DFT results

| formula | system | theory | remark | result |
|---|---|---|---|---|
| rutile TiO2 with 2 In for Ti and 2 interstitial H in 8 formula units | lowest arrangement found, stress-free, space group Ima2, the ideal rutile cell's axes a ≤ b, single domain at 0 K and fixed strain | GGA-PBEsol | the same calculation in r2SCAN+rVV10 missed its lab check; undoped rutile TiO2 comes out much too soft | average static permittivity ⟨εs⟩ 43.6; εa(0) 42.3; static permittivity in the b direction 42.3; static dielectric tensor component εcc 46.1 |
| monoclinic ZrO2 of space group P21/c doped with Sc at a 3.12% cation-site fraction and Cl at a 1.56% anion-site fraction | no applied stress, one SQS realization with cell contents Zr31ScO63Cl | r²SCAN | - | average low-frequency dielectric constant at constant strain 20.6; lowest principal static dielectric constant at constant strain 16.9; intermediate principal low-frequency dielectric constant at constant strain, ionic plus electronic 21.7; largest principal static dielectric constant at fixed strain 23.2 |
| tetragonal HfO2 in P42/nmc with Sn at 3.12% of the cation sites and uncompensated O vacancies at 1.56% of the O sites | no applied stress, one SQS realization with cell contents Hf31SnO63 | r2SCAN+rVV10 | this method missed its lab check; the cell is held, and may deform if free; linear only in small fields; functionals disagree widely | average low-frequency dielectric constant at constant strain 99.0; lowest principal static dielectric constant at constant strain 18.2; intermediate principal low-frequency dielectric constant at constant strain, ionic plus electronic 88.4; largest principal static dielectric constant at fixed strain 190.4 |
| polar orthorhombic ZrO2 whose cation sites are 6.25% La and 6.25% Y, with 3.12% of the O sites vacant to compensate | no applied stress, one SQS realization with cell contents Zr28La2Y2O62 | GGA-PBEsol | the polar phase is strongly distorted; linear only in small fields | average low-frequency dielectric constant at constant strain 33.0; clamped static relative permittivity along a (long axis) 23.9; b-axis static k value at fixed strain 29.9; static dielectric constant along the polar c axis at fixed strain 45.2 |
| rutile TiO2 with 2 Y for Ti and 1 O vacancy in 8 formula units | lowest arrangement found, (110) film at 0% biaxial strain, space group Imm2, the ideal rutile cell's axes a ≤ b, single domain at 0 K and fixed strain | LDA | the same calculation in r2SCAN+rVV10 missed its lab check; for one orientation of the dopants; undoped rutile TiO2 comes out much too soft | average static permittivity ⟨εs⟩ 32.5; out-of-plane ε(0) 13.9; εa(0) 28.9; static permittivity in the b direction 28.9; static dielectric tensor component εcc 39.6 |
| polar orthorhombic (Pca21) Hf0.5Zr0.5O2 with Ge on 6.25% of the cation sites | (001) film at +2% biaxial strain, one quasi-random Hf15Zr15Ge2O64 cell | GGA-PBEsol | not checked against measurements | average low-frequency dielectric constant at constant strain 28.8; κ along the surface normal of the film (static, fixed strain) 30.2; average high-frequency dielectric constant ε∞ 5.26; clamped static relative permittivity along a (long axis) 21.6; b-axis static k value at fixed strain 34.7; static dielectric constant along the polar c axis at fixed strain 30.2 |
| polar orthorhombic ZrO2 whose cation sites are 12.5% Gd and 6.25% Ge, with 3.12% of the O sites vacant to compensate | no applied stress, one SQS realization with cell contents Zr26Gd4Ge2O62 | r²SCAN | the polar phase is strongly distorted | average low-frequency dielectric constant at constant strain 33.1; clamped static relative permittivity along a (long axis) 22.3; b-axis static k value at fixed strain 29.4; static dielectric constant along the polar c axis at fixed strain 47.4 |
| perovskite-type SrTiO3/CaHfO3 superlattice with (111) interfaces | 1 and 1 cation planes in turn, stress-free, space group Pc, pseudocubic axes a ≤ b ≤ c, single domain at 0 K and fixed strain | r2SCAN+rVV10 with PBEsol's Born charges and ε∞ | this method missed its lab check; the cell is polar, so this may be a frozen ferroelectric's response; omits the quantum motion that keeps real SrTiO3 non-polar | average static permittivity ⟨εs⟩ 47.0; out-of-plane static relative permittivity 46.1; εa(0) 49.9; static permittivity in the b direction 45.6; static dielectric tensor component εcc 45.6 |
| P21/c-phase Hf0.5Zr0.5O2 with 12.5% of cation sites Gd, 6.25% of cation sites Ce and 3.12% of O sites vacant to compensate charge | no applied stress, one SQS realization with cell contents Hf13Zr13Gd4Ce2O62 | LDA | - | average low-frequency dielectric constant at constant strain 19.2; lowest principal static dielectric constant at constant strain 16.9; intermediate principal low-frequency dielectric constant at constant strain, ionic plus electronic 19.6; largest principal static dielectric constant at fixed strain 21.1 |
| Al-substituted m-phase HfO2 (P21/c) with an Al cation fraction of 12.5% and a compensating O-vacancy fraction of 3.12% | lattice-matched to the polar phase's (111) plane under -2% biaxial strain, own minimum-energy orientation, cation disorder from a single Hf28Al4O62 SQS | LDA | not checked against measurements | average low-frequency dielectric constant at constant strain 18.4; εzz(0) at fixed strain, z along the film normal, long axis ≈55° and twofold axis ≈55° from z, z within its acute angle 18.1; average high-frequency dielectric constant ε∞ 4.77; lowest principal static dielectric constant at constant strain 14.2; intermediate principal low-frequency dielectric constant at constant strain, ionic plus electronic 18.7; largest principal static dielectric constant at fixed strain 22.5 |
| 12.5 cat.% Y + 6.25 cat.% Ge co-doped tetragonal ZrO2 (P42/nmc) with compensating O vacancies on 3.12% of O sites | no applied stress, one SQS realization with cell contents Zr26Y4Ge2O62 | r²SCAN | the same calculation in r2SCAN+rVV10 missed its lab check; the tetragonal cell is distorted, and is tetragonal only on average | average low-frequency dielectric constant at constant strain 34.4; lowest principal static dielectric constant at constant strain 28.5; intermediate principal low-frequency dielectric constant at constant strain, ionic plus electronic 36.3; largest principal static dielectric constant at fixed strain 38.2 |
| In-substituted m-phase ZrO2 (P21/c) with an In cation fraction of 12.5% and a compensating O-vacancy fraction of 3.12% | no applied stress, one SQS realization with cell contents Zr28In4O62 | r2SCAN+rVV10 | - | average low-frequency dielectric constant at constant strain 18.7; lowest principal static dielectric constant at constant strain 16.1; intermediate principal low-frequency dielectric constant at constant strain, ionic plus electronic 19.1; largest principal static dielectric constant at fixed strain 20.8 |